Calculated properties

1. HfSnPt3Se10 (space group P3m1, #156), at 1.5 GPa: OFR2 density of states within about 0.4 eV of the Fermi level 0.178 states/eV per atom
2. Zr4N (space group Pm-3m): TM volume 18.8 Å³ per atom
3. InBiSb2Se2Te4 (space group Pm, #6): SCAN theoretical smallest direct gap 0.580 eV
4. Mg3Ir2RhSi3 (space group P-62m, #189): DFT-r2SCAN formation energy -0.53 eV per atom
5. Mg2SnZnO4 (space group Pmm2, #25): rVV10 electron effective mass 0.35 electron masses
6. ScC3O6H3 (space group R3m, #160): DFT-r2SCAN formation energy -1.46 eV per atom
7. Bi2SbAsSe2Te4 (space group Pm, #6): TASK electron effective mass 0.20 electron masses
8. MgVGe (space group P4/nmm, #129): DFT (LDA) density of states within about 0.2 eV of the Fermi level 0.509 states/eV per atom
9. CsLiSO4 (space group F-43m): DFT-r2SCAN density 3.294 g/cm³, mean distance to the nearest neighbour 1.796 Å, lattice constant a 7.806 Å, mean distance from the S site to its 4 nearest neighbours 1.478 Å
10. Sr2SnO4 (space group Cmce, #64), at 10 GPa: DFT-r2SCAN lowest optical phonon at the zone centre (negative if imaginary) 53.75 cm⁻¹
11. Ba8PdPtP2 (space group C2/m, #12): optB88-vdW density of states within about 0.4 eV of the Fermi level 0.747 states/eV per atom
12. CsRbBr2F2 (space group I4mm, #107), at 4 GPa: DFT-r2SCAN theoretical smallest direct gap 2.862 eV
13. Ta5Ru (space group C2/m), -1.5% uniaxial strain along [010]: DFT-r2SCAN lowest optical phonon at the zone centre (negative if imaginary) 120.1 cm⁻¹
14. Ta4Pd (space group I4/mmm, #139): EAM (force field) shear modulus (Hill average) 60.10 GPa, Young's modulus (Hill average) 163.0 GPa, elastic constant C11 238.4 GPa, elastic constant C12 162.2 GPa, elastic constant C13 164.3 GPa, elastic constant C33 237.1 GPa
15. ZrTiFe4 (space group F-43m, #216): DFT-PBEsol (remark: doubtful) bulk modulus 173 GPa
16. AgSbF6 (space group R-3, #148), at 3 GPa: DFT-PBEsol lowest optical phonon at the zone centre (negative if imaginary) 87.42 cm⁻¹, mean electronic relative permittivity 2.722, long-wavelength refractive index (mean over directions) 1.650
17. Cd2HgZnS4 (space group P3m1, #156): Stillinger-Weber (force field) volume 23.5 Å³ per atom
18. MgCdHgS3 (space group P3m1, #156): DFT-PBEsol formation energy -0.73 eV per atom
19. Li2GaAlSe4 (space group I-42m, #121): r2SCAN+D4+SOC electron effective mass 0.23 electron masses
20. Sn4S2TeSe (space group Pm, #6): r2SCAN+rVV10 electron effective mass 0.32 electron masses
21. Mg2Ni3As (space group R-3m): DFT-PBEsol density of states within about 0.2 eV of the Fermi level 0.530 states/eV per atom, shear modulus (Hill average) 69.52 GPa, Young's modulus (Hill average) 177.5 GPa, elastic constant C11 222.6 GPa, elastic constant C12 75.69 GPa, elastic constant C13 81.07 GPa
22. RhVO4 (space group I41md): DFT-r2SCAN volume 10.1 Å³ per atom
23. zinc-blende GaN (space group F-43m): HSE06+BSE refractive index at 589 nm with excitons 2.436; vs lab value: refractive index 2.3 (sphalerite, 298 K, average between LO phonon and gap (n infinity))
24. Ba2IrCu (space group Amm2, #38): DFT-PBEsol bulk modulus 35 GPa
25. TiV2MoO6 (space group R3, #146), +2.4% biaxial strain in the (11-20) plane: DFT-r2SCAN (remark: doubtful) volume 10.6 Å³ per atom
26. Li2RhSb (space group F-43m, #216): DFT-HSE06 bulk modulus 94 GPa
27. CaMnF6 (space group R-3, #148), -3% uniaxial strain along [0001]: DFT-HSE06 volume 15.7 Å³ per atom
28. BaNiGa (space group P-6m2, #187): r2SCAN+rVV10 density of states within about 0.2 eV of the Fermi level 0.985 states/eV per atom, mean Fermi velocity 3.426 10⁵ m/s
29. Zr4N2AsSb (space group P-6m2, #187): DFT-PBEsol bulk modulus 171 GPa
30. MgK2ZnH6 (space group Fm-3m, #225): B3LYP shear modulus (Hill average) 22.29 GPa, Young's modulus (Hill average) 56.30 GPa, elastic constant C11 49.86 GPa, elastic constant C12 34.49 GPa, elastic constant C44 43.81 GPa, highest zone-centre vibration of the computed cell 1350 cm⁻¹
31. BaAgO2 (space group P4/mmm, #123): LAK density of states within about 0.2 eV of the Fermi level 0.152 states/eV per atom, mean Fermi velocity 8.557 10⁵ m/s
32. La3CoAl3Si2 (space group P-62m, #189): HSE03 theoretical band gap 0.00 eV